Relaxed structures from a DFT study of the reaction O-Mn(C5H5)* + N2H4 → O-Mn(NHNH2)* + CpH (co-reactant's ligand exchange; following O-H* + MnCp2 → O-Mn(C5H5)* + CpH; the grafted Mn is bonded to one O and one OH of the surface) on α-cristobalite SiO2(101) with 4.9 single silanols per nm²

They can include metastable forms and reference structures, such as a clean host or a free molecule. Learned potentials proposed many of the starting structures, and made any amorphous part.

A slab (C5H24MnN2O64Si32, net moment 1 μB), relaxed in r2SCAN+rVV10 with the first 40 atoms held:
128
Lattice="12.8567 0 0 -2.0524 12.6918 0 0 0 25" pbc="T T F"
H 7.08 2.814 6
H 3.353 5.987 6
H -0.375 9.16 6
H 8.755 12.333 6
H 1.73 0.184 6.474
H 10.859 3.357 6.474
H 7.132 6.53 6.474
H 3.405 9.703 6.474
O 5.86 1.102 7.332
O 2.133 4.275 7.332
O 11.262 7.448 7.332
O 7.535 10.621 7.332
Si 6.589 2.542 7.355
Si 2.862 5.715 7.355
Si -0.866 8.888 7.355
Si 8.264 12.061 7.355
Si 2.254 0.295 7.843
O 9.267 0.518 7.774
Si 11.383 3.467 7.843
O 5.539 3.691 7.774
Si 7.656 6.64 7.843
O 1.812 6.864 7.774
Si 3.929 9.813 7.843
O 10.941 10.037 7.774
O 0 2.816 7.898
O 9.129 5.989 7.898
O 5.402 9.162 7.898
O 1.675 12.335 7.898
Si 5.232 0.017 8.345
O 2.383 1.84 8.29
Si 1.505 3.19 8.345
O 11.512 5.013 8.29
Si 10.634 6.363 8.345
O 7.785 8.186 8.29
Si 6.907 9.536 8.345
O 4.058 11.358 8.29
O 7.806 2.577 8.414
O 4.078 5.75 8.414
O 0.351 8.923 8.414
O 9.481 12.096 8.414
Si 9.109 1.722 8.842
Si 10.777 11.238 8.846
O 10.406 2.681 8.862
Si 5.376 4.889 8.857
O 6.678 5.847 8.864
Si 1.65 8.067 8.859
O 2.957 9.016 8.862
O -0.776 12.192 8.864
O 5.284 0.632 9.833
O 1.533 3.834 9.825
O 10.644 7.006 9.826
O 6.909 10.156 9.836
O 8.949 1.134 10.336
O 10.535 10.662 10.33
O 5.187 4.305 10.353
O 1.455 7.52 10.368
O 0.073 2.181 11.239
O 9.135 5.395 11.244
O 1.735 11.676 11.242
Si 4.58 0.382 11.262
Si 0.873 3.589 11.271
Si 9.961 6.786 11.266
O 5.453 8.538 11.322
Si 6.241 9.953 11.286
O 3.578 1.621 11.534
O -0.136 4.805 11.611
O 8.969 8.013 11.611
O 5.251 11.188 11.606
Si 11.073 10.866 11.842
Si 9.432 1.4 11.855
Si 5.64 4.504 11.898
Si 1.903 7.755 11.912
O -0.335 10.207 12.008
O 10.884 0.772 12.159
O 9.542 2.973 12.184
O 7.122 3.915 12.155
O 3.364 7.111 12.17
O -1.648 12.433 12.216
O 5.731 6.075 12.262
O 2.033 9.304 12.319
O 5.726 0.42 12.418
Si 12.443 1.121 12.37
O 2.026 3.574 12.407
Si 8.666 4.318 12.367
O 11.118 6.768 12.399
Si 4.914 7.458 12.411
O 7.405 9.993 12.412
Si 1.169 10.693 12.432
Si 3.342 2.68 12.733
Si -0.397 5.929 12.747
Si 5.049 12.338 12.729
O 8.355 0.659 12.803
O 4.601 3.698 12.846
O 0.844 6.954 12.848
Si 8.738 9.141 12.751
O 10.009 10.131 12.825
O -0.157 1.769 13.845
O 8.909 4.947 13.849
O 1.306 11.422 13.829
O 5.12 8.07 13.913
H 3.211 0.9 14.093
H 0.763 1.737 14.148
O 3.021 1.857 14.102
H 9.826 4.943 14.155
O -0.735 5.205 14.171
H 6.042 8.135 14.199
O 8.382 8.455 14.186
O 4.898 11.665 14.216
H -0.357 4.331 14.318
H -1.154 8.757 14.271
H 8.902 7.697 14.47
H 3.363 9.883 14.469
H 5.728 11.353 14.589
H -1.697 11.293 14.999
C -0.869 9.228 15.199
N 2.821 9.752 15.323
Mn 0.923 10.374 15.48
H 3.224 11.71 15.5
C -1.139 10.573 15.579
H 3.257 9.021 15.875
N 2.733 10.998 16.04
H 0.315 7.637 16.185
C -0.098 8.636 16.223
C -0.516 10.815 16.845
H 3.132 10.926 16.969
C 0.129 9.591 17.246
H -0.583 11.723 17.426
H 0.659 9.417 18.172

A slab (C5H24MnN2O64Si32, net moment 1 μB), relaxed in r2SCAN+rVV10 with the first 40 atoms held:
128
Lattice="12.8567 0 0 -2.0524 12.6918 0 0 0 25" pbc="T T F"
H 7.08 2.814 6
H 3.353 5.987 6
H -0.375 9.16 6
H 8.755 12.333 6
H 1.73 0.184 6.474
H 10.859 3.357 6.474
H 7.132 6.53 6.474
H 3.405 9.703 6.474
O 5.86 1.102 7.332
O 2.133 4.275 7.332
O 11.262 7.448 7.332
O 7.535 10.621 7.332
Si 6.589 2.542 7.355
Si 2.862 5.715 7.355
Si -0.866 8.888 7.355
Si 8.264 12.061 7.355
Si 2.254 0.295 7.843
O 9.267 0.518 7.774
Si 11.383 3.467 7.843
O 5.539 3.691 7.774
Si 7.656 6.64 7.843
O 1.812 6.864 7.774
Si 3.929 9.813 7.843
O 10.941 10.037 7.774
O 0 2.816 7.898
O 9.129 5.989 7.898
O 5.402 9.162 7.898
O 1.675 12.335 7.898
Si 5.232 0.017 8.345
O 2.383 1.84 8.29
Si 1.505 3.19 8.345
O 11.512 5.013 8.29
Si 10.634 6.363 8.345
O 7.785 8.186 8.29
Si 6.907 9.536 8.345
O 4.058 11.358 8.29
O 7.806 2.577 8.414
O 4.078 5.75 8.414
O 0.351 8.923 8.414
O 9.481 12.096 8.414
Si 1.649 8.069 8.848
Si 10.781 11.241 8.841
Si 9.104 1.717 8.858
O 10.406 2.675 8.863
Si 5.376 4.891 8.859
O 6.681 5.845 8.865
O 2.957 9.014 8.865
O -0.775 12.195 8.864
O 5.283 0.668 9.811
O 1.542 3.831 9.825
O 10.639 6.989 9.836
O 6.94 10.155 9.834
O 10.583 10.65 10.33
O 8.929 1.138 10.359
O 5.166 4.34 10.364
O 1.418 7.523 10.353
Si 4.613 0.395 11.246
O 0.049 2.199 11.231
O 1.804 11.659 11.208
Si 0.884 3.585 11.271
O 9.219 5.35 11.313
Si 10.002 6.765 11.3
O 5.516 8.508 11.311
Si 6.304 9.925 11.296
O 3.572 1.592 11.547
O -0.096 4.821 11.619
O 5.286 11.133 11.621
O 9.009 7.986 11.661
Si -1.735 10.892 11.831
Si 9.402 1.341 11.899
Si 5.64 4.505 11.907
Si 1.947 7.736 11.864
O 3.403 7.074 12.029
O 10.883 0.741 12.142
O 7.122 3.9 12.098
O -0.28 10.242 12.071
O -1.619 12.461 12.186
O 9.502 2.909 12.271
O 5.737 6.058 12.347
O 2.071 9.276 12.32
O 5.781 0.446 12.362
Si 12.43 1.127 12.356
O 2.033 3.553 12.408
Si 8.656 4.279 12.403
O 11.191 6.789 12.402
Si 4.931 7.453 12.399
O 7.479 9.949 12.41
Si 1.261 10.698 12.411
Si 3.35 2.665 12.737
O 4.61 3.675 12.845
Si -0.343 5.936 12.759
Si 8.824 9.135 12.793
O 10.1 10.136 12.841
Si 5.029 12.26 12.762
O 8.371 0.541 12.857
O 0.904 6.975 12.863
O -0.169 1.771 13.832
O 1.439 11.416 13.809
O 8.78 4.906 13.895
O 5.12 8.056 13.896
H 4.945 8.992 14.047
H 3.25 0.91 14.124
H 0.748 1.722 14.14
O 3.025 1.857 14.114
H 9.667 5.064 14.235
O -0.631 5.241 14.203
O 4.726 11.517 14.18
H -0.338 4.331 14.322
O 8.748 8.52 14.29
H 0.757 8.596 14.328
H -0.984 9.87 14.264
H 3.781 11.475 14.393
H 8.018 7.924 14.485
N 0.614 9.057 15.227
N -0.569 9.888 15.195
Mn 1.082 10.968 15.697
H 4.917 0.44 15.83
H 0.532 8.335 15.935
H -1.269 9.562 15.853
C 2.269 12.466 16.439
H 2.387 0.891 16.65
C 2.982 0.018 16.872
H 3.668 10.757 16.868
C 2.688 11.2 16.965
C 0.543 11.616 17.693
C 1.605 10.695 17.754
H -0.432 11.482 18.141
H 1.591 9.752 18.283

A slab (C5H24MnN2O64Si32, net moment 1 μB), relaxed in r2SCAN+rVV10 with the first 40 atoms held:
128
Lattice="12.8567 0 0 -2.0524 12.6918 0 0 0 25" pbc="T T F"
H 7.08 2.814 6
H 3.353 5.987 6
H -0.375 9.16 6
H 8.755 12.333 6
H 1.73 0.184 6.474
H 10.859 3.357 6.474
H 7.132 6.53 6.474
H 3.405 9.703 6.474
O 5.86 1.102 7.332
O 2.133 4.275 7.332
O 11.262 7.448 7.332
O 7.535 10.621 7.332
Si 6.589 2.542 7.355
Si 2.862 5.715 7.355
Si -0.866 8.888 7.355
Si 8.264 12.061 7.355
Si 2.254 0.295 7.843
O 9.267 0.518 7.774
Si 11.383 3.467 7.843
O 5.539 3.691 7.774
Si 7.656 6.64 7.843
O 1.812 6.864 7.774
Si 3.929 9.813 7.843
O 10.941 10.037 7.774
O 0 2.816 7.898
O 9.129 5.989 7.898
O 5.402 9.162 7.898
O 1.675 12.335 7.898
Si 5.232 0.017 8.345
O 2.383 1.84 8.29
Si 1.505 3.19 8.345
O 11.512 5.013 8.29
Si 10.634 6.363 8.345
O 7.785 8.186 8.29
Si 6.907 9.536 8.345
O 4.058 11.358 8.29
O 7.806 2.577 8.414
O 4.078 5.75 8.414
O 0.351 8.923 8.414
O 9.481 12.096 8.414
Si 9.103 1.718 8.859
O 10.407 2.673 8.864
Si 5.378 4.891 8.852
O 6.679 5.849 8.864
Si 1.649 8.066 8.852
O 2.956 9.016 8.864
Si 10.786 11.239 8.856
O -0.776 12.201 8.862
O 5.228 0.702 9.79
O 1.534 3.838 9.823
O 10.655 7.004 9.824
O 6.9 10.172 9.83
O 1.436 7.498 10.35
O 8.916 1.16 10.369
O 5.19 4.311 10.351
O 10.644 10.665 10.361
Si 4.575 0.472 11.237
O 0.043 2.205 11.23
O 9.163 5.379 11.247
Si 0.847 3.611 11.258
Si 9.969 6.785 11.262
O 5.451 8.579 11.334
Si 6.251 9.991 11.295
O 1.798 11.723 11.284
O 3.525 1.663 11.548
O -0.161 4.832 11.576
O 8.972 8.012 11.583
O 5.259 11.221 11.623
Si 9.384 1.386 11.908
Si 5.639 4.537 11.89
Si 1.905 7.728 11.882
Si -1.739 10.901 11.898
O 3.368 7.082 12.123
O 10.856 0.786 12.164
O 7.112 3.946 12.171
O 5.75 6.111 12.238
O -0.263 10.345 12.212
O 5.794 0.616 12.283
O 9.494 2.958 12.264
O 2.06 9.28 12.265
O -1.677 12.478 12.25
Si 12.404 1.162 12.373
O 1.985 3.618 12.412
Si 8.659 4.333 12.386
O 11.123 6.793 12.399
Si 4.905 7.476 12.388
O 7.442 10.007 12.392
Si 1.306 10.713 12.479
Si 3.315 2.747 12.732
Si -0.403 5.936 12.737
Si 8.761 9.134 12.737
Si 4.981 12.373 12.738
O 4.576 3.758 12.834
O 0.854 6.949 12.845
O 10.046 10.113 12.829
O 8.353 0.605 12.886
O -0.2 1.849 13.835
O 8.898 5.022 13.848
O 5.036 8.067 13.907
O 1.734 11.363 13.874
H 0.717 1.823 14.144
O 2.992 1.969 14.13
O -0.732 5.184 14.148
H 3.482 11.65 14.067
O 4.475 11.702 14.133
H 3.349 1.074 14.231
H -0.415 4.278 14.244
H 9.81 4.991 14.17
H 5.929 8.303 14.191
O 8.432 8.402 14.155
H 8.719 7.488 14.256
H 3.229 9.213 14.548
H -1.149 11.826 14.679
H -1.181 9.118 14.826
N 2.657 9.253 15.393
C -0.776 11.227 15.497
C -0.776 9.795 15.563
Mn 1.143 10.552 15.598
H 3.891 10.828 15.777
H 2.774 8.372 15.884
N 3.079 10.372 16.201
C -0.189 11.733 16.697
C -0.219 9.435 16.829
H 1.999 0.08 16.96
H 3.298 10.08 17.145
H -0.058 8.427 17.185
C 0.136 10.612 17.513
H 0.631 10.656 18.474

A slab (C5H24MnN2O64Si32, net moment 5 μB), relaxed in r2SCAN+rVV10 with the first 40 atoms held:
128
Lattice="12.8567 0 0 -2.0524 12.6918 0 0 0 25" pbc="T T F"
H 7.08 2.814 6
H 3.353 5.987 6
H -0.375 9.16 6
H 8.755 12.333 6
H 1.73 0.184 6.474
H 10.859 3.357 6.474
H 7.132 6.53 6.474
H 3.405 9.703 6.474
O 5.86 1.102 7.332
O 2.133 4.275 7.332
O 11.262 7.448 7.332
O 7.535 10.621 7.332
Si 6.589 2.542 7.355
Si 2.862 5.715 7.355
Si -0.866 8.888 7.355
Si 8.264 12.061 7.355
Si 2.254 0.294 7.843
O 9.266 0.518 7.774
Si 11.383 3.467 7.843
O 5.539 3.691 7.774
Si 7.656 6.64 7.843
O 1.812 6.864 7.774
Si 3.929 9.813 7.843
O 10.942 10.037 7.774
O 0 2.816 7.898
O 9.129 5.989 7.898
O 5.402 9.162 7.898
O 1.675 12.335 7.898
Si 5.232 0.017 8.345
O 2.383 1.84 8.29
Si 1.505 3.19 8.345
O 11.512 5.013 8.29
Si 10.634 6.363 8.345
O 7.785 8.186 8.29
Si 6.907 9.536 8.345
O 4.058 11.358 8.29
O 7.806 2.577 8.414
O 4.078 5.75 8.414
O 0.351 8.923 8.414
O 9.48 12.096 8.414
Si 9.104 1.719 8.85
O 10.406 2.674 8.865
Si 5.377 4.891 8.858
O 6.68 5.846 8.865
Si 1.652 8.07 8.864
O 2.959 9.016 8.86
Si 10.777 11.238 8.852
O -0.777 12.193 8.863
O 5.301 0.657 9.817
O 1.516 3.816 9.835
O 10.64 6.995 9.829
O 6.932 10.175 9.823
O 8.903 1.139 10.346
O 10.546 10.667 10.343
O 5.181 4.324 10.362
O 1.469 7.564 10.391
O 1.719 11.675 11.145
Si 4.561 0.387 11.219
O 5.477 8.494 11.232
O -0.011 2.207 11.255
Si 0.836 3.589 11.277
O 9.157 5.36 11.261
Si 9.959 6.77 11.268
Si 6.246 9.92 11.251
O 3.552 1.623 11.477
O -0.125 4.841 11.616
O 8.952 7.989 11.596
O 5.211 11.123 11.565
Si 9.354 1.358 11.884
Si 5.612 4.517 11.913
Si 1.896 7.814 11.941
Si 11.041 10.885 11.871
O -0.351 10.275 12.08
O 10.816 0.746 12.159
O 7.094 3.942 12.187
O 3.366 7.199 12.219
O -1.706 12.459 12.232
O 9.461 2.924 12.255
O 5.684 6.078 12.312
O 5.702 0.412 12.381
Si 12.364 1.134 12.378
O 1.989 3.534 12.415
Si 8.647 4.311 12.395
O 11.114 6.785 12.399
Si 4.931 7.502 12.404
O 1.999 9.364 12.366
O 7.392 9.97 12.392
Si 1.166 10.769 12.405
Si 3.321 2.656 12.699
Si 8.721 9.115 12.742
Si 4.98 12.25 12.696
O 8.287 0.57 12.82
O 4.571 3.681 12.838
Si -0.397 5.961 12.757
O 9.986 10.113 12.833
O 0.841 6.991 12.86
O 1.355 11.63 13.729
O 5.24 8.22 13.838
H 3.125 0.789 13.905
O -0.263 1.79 13.854
O 8.9 4.967 13.866
O 3.082 1.767 14.047
H 6.157 8.159 14.144
O 4.705 11.493 14.136
H 0.625 1.687 14.218
H 9.817 4.955 14.173
O -0.754 5.234 14.172
O 8.357 8.398 14.161
H 5.051 10.593 14.225
H -0.322 4.398 14.371
H 8.796 7.569 14.375
H 2.807 8.233 15.075
H 4.733 1.344 15.287
Mn 2.573 11.277 15.283
H 7.026 0.371 15.707
C 2.645 8.971 15.846
H 0.427 9.137 15.936
N 5.076 0.672 15.974
H 6.673 1.896 16.191
N 6.452 0.916 16.339
C 1.395 9.433 16.315
H 4.725 9.453 16.505
C 3.662 9.626 16.594
H 4.526 0.812 16.815
C 1.634 10.378 17.346
C 3.035 10.484 17.53
H 0.877 10.903 17.911
H 3.541 11.119 18.243

A slab (C5H20MnO64Si32, net moment 3 μB), relaxed in r2SCAN+rVV10 with the first 40 atoms held:
122
Lattice="12.8567 0 0 -2.0524 12.6918 0 0 0 25" pbc="T T F"
H 7.08 2.814 6
H 3.353 5.987 6
H -0.375 9.16 6
H 8.755 12.333 6
H 1.73 0.184 6.474
H 10.859 3.357 6.474
H 7.132 6.53 6.474
H 3.405 9.703 6.474
O 5.86 1.102 7.332
O 2.133 4.275 7.332
O 11.262 7.448 7.332
O 7.535 10.621 7.332
Si 6.589 2.542 7.355
Si 2.862 5.715 7.355
Si -0.866 8.888 7.355
Si 8.264 12.061 7.355
Si 2.254 0.295 7.843
O 9.267 0.518 7.774
Si 11.383 3.467 7.843
O 5.539 3.691 7.774
Si 7.656 6.64 7.843
O 1.812 6.864 7.774
Si 3.929 9.813 7.843
O 10.941 10.037 7.774
O 0 2.816 7.898
O 9.129 5.989 7.898
O 5.402 9.162 7.898
O 1.675 12.335 7.898
Si 5.232 0.017 8.345
O 2.383 1.84 8.29
Si 1.505 3.19 8.345
O 11.512 5.013 8.29
Si 10.634 6.363 8.345
O 7.785 8.186 8.29
Si 6.907 9.536 8.345
O 4.058 11.358 8.29
O 7.806 2.577 8.414
O 4.078 5.75 8.414
O 0.351 8.923 8.414
O 9.481 12.096 8.414
Si 9.105 1.718 8.855
O 10.407 2.674 8.865
Si 5.378 4.894 8.855
O 6.681 5.848 8.863
Si 1.65 8.065 8.854
O 2.955 9.018 8.862
Si 10.781 11.236 8.855
O -0.777 12.196 8.862
O 5.234 0.672 9.817
O 1.52 3.825 9.827
O 10.647 7 9.826
O 6.94 10.186 9.818
O 1.455 7.488 10.349
O 10.591 10.655 10.349
O 8.915 1.145 10.359
O 5.194 4.347 10.365
O 5.469 8.511 11.207
Si 6.257 9.924 11.246
O 1.715 11.707 11.226
Si 4.537 0.43 11.251
O 0.036 2.186 11.25
Si 0.837 3.596 11.266
O 9.191 5.342 11.253
Si 9.972 6.763 11.266
O 3.55 1.658 11.597
O -0.171 4.817 11.587
O 8.951 7.971 11.595
O 5.22 11.126 11.567
Si 9.379 1.352 11.899
Si 5.643 4.559 11.908
Si 1.915 7.733 11.886
Si 11.075 10.868 11.885
O 3.388 7.116 12.139
O -0.318 10.262 12.139
O 10.848 0.757 12.172
O 7.114 3.954 12.176
O 2.046 9.292 12.242
O -1.687 12.441 12.241
O 9.465 2.914 12.287
O 5.757 6.123 12.307
O 5.737 0.471 12.353
Si 12.404 1.127 12.385
O 1.985 3.614 12.406
Si 8.666 4.312 12.398
O 11.128 6.791 12.398
Si 4.928 7.505 12.368
O 7.401 9.959 12.387
Si 1.228 10.688 12.423
Si -0.398 5.936 12.74
Si 8.732 9.1 12.739
Si 4.982 12.274 12.669
O 8.322 0.535 12.835
Si 3.317 2.765 12.761
O 4.584 3.771 12.84
O 0.866 6.938 12.833
O 10.001 10.093 12.826
O 5.155 8.268 13.802
O 1.512 11.373 13.818
O -0.202 1.793 13.852
O 8.916 4.995 13.858
H 4.819 10.543 14.124
O 4.579 11.484 14.083
H 0.711 1.744 14.173
O 2.982 2.06 14.183
H 9.831 4.968 14.173
O -0.746 5.205 14.155
H 6.055 8.207 14.154
O 8.371 8.384 14.159
H -0.337 4.35 14.328
H 8.752 7.515 14.328
H 3.541 1.317 14.482
Mn 2.785 11.783 15.111
H 4.081 1.51 16.601
H 0.416 12.015 16.588
C 4.389 0.48 16.679
H 6.611 0.586 16.845
C 1.483 12.018 16.758
C 3.654 12.688 16.891
C 2.266 10.871 17.109
H 1.9 9.863 17.227
C 3.598 11.283 17.163
H 4.453 10.644 17.327

A slab (C5H20MnO64Si32, net moment 5 μB), relaxed in r2SCAN+rVV10 with the first 40 atoms held:
122
Lattice="12.8567 0 0 -2.0524 12.6918 0 0 0 25" pbc="T T F"
H 7.08 2.814 6
H 3.353 5.987 6
H -0.375 9.16 6
H 8.755 12.333 6
H 1.73 0.184 6.474
H 10.859 3.357 6.474
H 7.132 6.53 6.474
H 3.405 9.703 6.474
O 5.86 1.102 7.332
O 2.133 4.275 7.332
O 11.262 7.448 7.332
O 7.535 10.621 7.332
Si 6.589 2.542 7.355
Si 2.862 5.715 7.355
Si -0.866 8.888 7.355
Si 8.264 12.061 7.355
Si 2.254 0.295 7.843
O 9.267 0.518 7.774
Si 11.383 3.467 7.843
O 5.539 3.691 7.774
Si 7.656 6.64 7.843
O 1.812 6.864 7.774
Si 3.929 9.813 7.843
O 10.941 10.037 7.774
O 0 2.816 7.898
O 9.129 5.989 7.898
O 5.402 9.162 7.898
O 1.675 12.335 7.898
Si 5.232 0.017 8.345
O 2.383 1.84 8.29
Si 1.505 3.19 8.345
O 11.512 5.013 8.29
Si 10.634 6.363 8.345
O 7.785 8.186 8.29
Si 6.907 9.536 8.345
O 4.058 11.358 8.29
O 7.806 2.577 8.414
O 4.078 5.75 8.414
O 0.351 8.923 8.414
O 9.481 12.096 8.414
Si 9.106 1.72 8.851
O 10.407 2.676 8.864
Si 5.377 4.892 8.857
O 6.68 5.846 8.864
Si 1.65 8.068 8.86
O 2.957 9.017 8.862
Si 10.778 11.237 8.852
O -0.776 12.193 8.863
O 5.274 0.652 9.825
O 1.52 3.826 9.827
O 10.645 6.999 9.827
O 6.939 10.168 9.825
O 10.554 10.668 10.346
O 8.915 1.146 10.35
O 5.181 4.331 10.363
O 1.458 7.538 10.376
Si 4.558 0.386 11.242
O 0.035 2.181 11.241
O 9.163 5.352 11.243
O 5.466 8.501 11.236
O 1.723 11.668 11.185
Si 0.842 3.587 11.266
Si 9.961 6.763 11.263
Si 6.251 9.917 11.253
O 3.552 1.612 11.545
O -0.158 4.811 11.598
O 8.95 7.979 11.592
O 5.228 11.132 11.557
Si 9.373 1.365 11.888
Si 5.621 4.524 11.911
Si 1.897 7.763 11.924
Si 11.044 10.874 11.878
O -0.348 10.256 12.089
O 10.839 0.76 12.163
O 7.101 3.939 12.171
O 3.37 7.152 12.182
O 9.471 2.929 12.266
O 5.712 6.088 12.312
O -1.698 12.443 12.253
O 5.712 0.404 12.392
Si 12.391 1.132 12.381
O 1.999 3.578 12.398
Si 8.651 4.315 12.387
O 11.115 6.774 12.396
Si 4.924 7.492 12.395
O 2.005 9.313 12.351
O 7.391 9.956 12.4
Si 1.177 10.716 12.408
Si 3.316 2.693 12.729
Si -0.408 5.928 12.747
Si 8.722 9.097 12.744
Si 5.001 12.256 12.693
O 8.309 0.566 12.819
O 4.576 3.705 12.84
O 0.845 6.942 12.846
O 9.986 10.098 12.833
O -0.226 1.813 13.844
O 8.898 4.998 13.847
O 5.19 8.216 13.839
O 1.38 11.51 13.773
H 3.132 0.922 14.069
O 2.998 1.885 14.108
O 4.709 11.474 14.12
H 0.681 1.768 14.177
H 9.808 4.961 14.172
O -0.757 5.194 14.16
H 6.096 8.139 14.171
O 8.368 8.369 14.159
H 5.114 10.599 14.209
H -0.376 4.323 14.316
H 8.759 7.505 14.327
Mn 2.656 11.478 15.211
H 6.623 0.332 16.927
H 4.119 1.309 16.901
C 4.394 0.275 17.046
C 3.664 12.452 17.054
H 4.421 10.37 17.344
C 3.585 11.049 17.257
C 1.448 11.89 17.268
H 0.371 11.956 17.297
C 2.209 10.704 17.384
H 1.82 9.712 17.563

A slab (H18MnN2O64Si32, net moment 5 μB), relaxed in r2SCAN+rVV10 with the first 40 atoms held:
117
Lattice="12.8567 0 0 -2.0524 12.6918 0 0 0 25" pbc="T T F"
H 7.08 2.814 6
H 3.353 5.987 6
H -0.375 9.16 6
H 8.755 12.333 6
H 1.73 0.184 6.474
H 10.859 3.357 6.474
H 7.132 6.53 6.474
H 3.405 9.703 6.474
O 5.86 1.102 7.332
O 2.133 4.275 7.332
O 11.262 7.448 7.332
O 7.535 10.621 7.332
Si 6.589 2.542 7.355
Si 2.862 5.715 7.355
Si -0.866 8.888 7.355
Si 8.264 12.061 7.355
Si 2.254 0.295 7.843
O 9.267 0.518 7.774
Si 11.383 3.467 7.843
O 5.539 3.691 7.774
Si 7.656 6.64 7.843
O 1.812 6.864 7.774
Si 3.929 9.813 7.843
O 10.941 10.037 7.774
O 0 2.816 7.898
O 9.129 5.989 7.898
O 5.402 9.162 7.898
O 1.675 12.335 7.898
Si 5.232 0.017 8.345
O 2.383 1.84 8.29
Si 1.505 3.19 8.345
O 11.512 5.013 8.29
Si 10.634 6.363 8.345
O 7.785 8.186 8.29
Si 6.907 9.536 8.345
O 4.058 11.358 8.29
O 7.806 2.577 8.414
O 4.078 5.75 8.414
O 0.351 8.923 8.414
O 9.481 12.096 8.414
Si 9.107 1.721 8.849
O 10.408 2.677 8.864
Si 5.377 4.891 8.856
O 6.679 5.848 8.863
Si 1.648 8.066 8.853
O 2.955 9.016 8.864
Si 10.78 11.237 8.854
O -0.775 12.194 8.863
O 5.265 0.651 9.823
O 1.534 3.832 9.824
O 10.655 7.007 9.822
O 6.909 10.165 9.834
O 8.928 1.147 10.35
O 5.191 4.32 10.357
O 1.428 7.504 10.351
O 10.582 10.666 10.351
O 0.088 2.16 11.233
O 9.174 5.361 11.228
O 1.748 11.668 11.231
Si 4.576 0.391 11.254
Si 0.869 3.58 11.267
Si 9.978 6.767 11.26
O 5.477 8.515 11.293
Si 6.262 9.931 11.29
O 3.561 1.608 11.565
O -0.153 4.783 11.604
O 8.972 7.982 11.598
O 5.253 11.146 11.644
Si 9.42 1.381 11.874
Si 5.653 4.516 11.9
Si 1.911 7.701 11.884
Si 11.082 10.863 11.882
O 10.881 0.761 12.137
O 7.132 3.921 12.147
O 3.379 7.062 12.082
O -0.309 10.241 12.101
O 9.527 2.948 12.239
O 5.754 6.081 12.291
O 2.052 9.254 12.299
O -1.656 12.43 12.261
O 5.747 0.44 12.377
Si 12.434 1.121 12.374
O 2.025 3.587 12.401
Si 8.677 4.315 12.37
O 11.135 6.765 12.389
Si 4.909 7.453 12.387
O 7.431 9.964 12.408
Si 1.227 10.662 12.415
Si 3.341 2.704 12.738
Si -0.398 5.907 12.747
Si 5.037 12.322 12.732
O 8.364 0.607 12.83
O 4.61 3.705 12.836
O 0.868 6.909 12.839
Si 8.754 9.096 12.756
O 10.024 10.092 12.838
O -0.196 1.807 13.836
O 8.913 4.994 13.833
O 1.525 11.323 13.835
O 5.014 8.115 13.871
O 3.015 1.925 14.131
H 3.299 1.001 14.185
H 0.708 1.758 14.178
H 9.821 4.957 14.166
O -0.754 5.184 14.163
H 5.899 8.216 14.242
O 8.419 8.377 14.175
O 4.708 11.678 14.211
H -0.369 4.318 14.331
H 8.758 7.488 14.322
H 5.372 11.225 14.748
Mn 2.892 10.561 14.959
H 4.325 8.861 16.291
N 3.961 9.803 16.337
N 3.836 10.147 17.732
H 4.226 11.072 17.876
H 2.859 10.189 18.006
